Simulation summary

formula & space group & case & method & result \\
\hline
Mg2ReB4F & R-3m & - & DFT (r2SCAN) & magnetization M 0.00 μB/atom \\
VO$_2$ & C2/c & (11$\bar{2}$) slab, on: cation, u: V 3 & r2SCAN+U with 3 eV on V & H$_2$O adsorption energy at a metal or metalloid cation site -1.00 eV; NH$_3$ adsorption energy at a metal or metalloid cation site -1.28 eV; adsorption energy difference (H$_2$O minus NH$_3$) at a metal or metalloid cation site 0.28 eV \\
CrMnSi$_2$ & P2$_1$ & (021) slab & r2SCAN+rVV10 & E$_{surf}$ 2.29 J/m^2 \\
MnGaN$_2$ & I$\bar{4}$2d & (112) slab & DFT (r2SCAN) & E$_{surf}$ 1.36 J/m^2 \\
B3P2N & Cmc21 & - & HSE06+D3 & mean atomic volume 9.2 Å³ per atom \\
Al$_3$C & R$\bar{3}$m & (10$\bar{1}$4) slab & DFT (r2SCAN) & work function φ 4.00 eV \\
Ni$_4$B$_3$ & C222$_1$ & - & DFT (r2SCAN) & calculated E$_{gap}$ 0.00 eV \\
Li$_3$AlSb$_2$ & I$\bar{4}$2d & (110) slab & DFT (r2SCAN) & E$_{surf}$ 0.51 J/m^2 \\
Ta$_3$Au$_2$C$_2$ & R$\bar{3}$m & - & DFT (r2SCAN) & calculated density 16.12 g/cm³; formation energy ΔE$_{cp}$ relative to the most competing phases 4 meV per atom; cohesive energy 7.07 eV/atom; electronic DOS g(E$_F$) 0.37 per eV per atom \\
Li$_2$Ga$_2$Ge$_2$Si$_{10}$Se$_2$S & P$\bar{3}$m1 & - & r2SCAN+rVV10, for its lowest face & γ$_s$ 0.17 J/m^2 \\
LiSr$_2$Si$_3$ & Fddd & - & DFT (r2SCAN) & heat of formation -0.51 eV/atom \\
K$_3$Ta$_4$N$_8$ & P$\bar{4}$ & (101) slab & DFT (r2SCAN) & E$_{surf}$ 1.16 J/m^2 \\
BiInO$_2$F$_2$ & P2/c & (010) slab & r2SCAN+rVV10 & E$_{surf}$ 0.50 J/m^2 \\
Cs3SiB11H2 & I4mm & - & r2SCAN+rVV10 & magnetization M 0.00 μB/atom \\
Ti4NiCd4 & I4/mmm & (001) surface, slab: large & DFT (r2SCAN) & meta-GGA (r2SCAN) adsorption energy for *O 0.32 eV \\
Pb$_2$Se$_3$ & R$\bar{3}$m & - & r2SCAN+rVV10 & mean atomic volume 27.4 Å³ per atom \\
Ta$_8$Mo$_4$SbSe$_{23}$ & Cm & - & r2SCAN+rVV10 & shear modulus G 31 GPa; Young modulus 76 GPa \\
Zr5Ge4 & P1 & temperature: 1200 & PET-MAD, by classical dynamics at 300 K & α$_L$(300 K) from MD with a universal MLIP 8.4 ×10⁻⁶ K⁻¹ \\
Cu$_2$Ta$_2$W$_2$O$_{11}$Te$_2$ & I4/mmm & - & DFT (r2SCAN) & bulk modulus B$_0$ 70 GPa \\
HfAu$_9$ & C2/m & - & DFT (r2SCAN) & magnetization M 0.00 μB/atom \\
Mn$_2$FeNi$_6$Ir$_3$ & P$\bar{3}$m1 & - & DFT (r2SCAN) & heat of formation -0.16 eV/atom \\
InAl$_2$P$_3$ & Cmc2$_1$ & - & hybrid DFT (HSE06) & calculated E$_{gap}$ 2.53 eV \\
B1 YN & - & - & DFT (r2SCAN) & magnetization M 0.00 μB/atom \\
CaPt$_2$Al & P6$_3$/mmc & - & DFT (PBEsol) & calculated E$_{gap}$ 0.00 eV \\